Within PBEsol, Ga5As4Sb (space group Cm) (-1.5% uniaxial strain along [010]) is found to have a maximum first-shell Sb–neighbour separation r_max of 2.622 Å and a mean strain normal to the load axis of 0.345 %. Zr2PbBaO6 (space group Pmm2) (under biaxial strain of -1.5% in the (100) plane) was studied in PBE, where its calculated minimum direct energy gap equals 3.538 eV. Within PET-MAD-S 1.6+D3(BJ) (machine-learned potential), HgCdBr4 (space group P-4m2) (under biaxial strain of +0.75% in the (001) plane) is found to have a strain energy E_s of 0.279 meV per atom and an average in-plane stress (σ_xx + σ_yy)/2 (tensile > 0) of 0.177 GPa. IrPtCo2Si4 (space group Pm) was studied in LDA, where its volume equals 12.7 Å³ per atom. VPbO2Se (space group P4/mmm) was studied in LDA, where its average DOS within approximately ±0.2 eV of the Fermi level equals 0.418 states/eV per atom, its spin polarization P close to the Fermi level equals 64.22 % and its largest atomic spin magnetic moment equals 1.156 μ_B. Within PET-OMat-S (machine-learned potential), Mg7Se2Te5 (space group R3m) is found to have a Voigt–Reuss–Hill shear modulus of 12.27 GPa, an E_Hill of 33.08 GPa, an elastic modulus C11 of 55.68 GPa, an elastic modulus C12 of 28.41 GPa, an elastic modulus C13 of 23.46 GPa and an elastic modulus C33 of 64.27 GPa. BiAlO3 (space group R3m) (-1% biaxial strain in the (0001) plane) was studied in PBE, where its ε_⊥ (normal to the (0001) plane) equals 0.244 %. AlInCs2Cl6 (space group Fm-3m) was studied in PBEsol, where its crystal density equals 3.461 g/cm3, its mean nearest-neighbor separation equals 2.682 Å, its unit-cell edge length a equals 10.60 Å and its mean radius of the first coordination shell around the chlorine site equals 2.333 Å.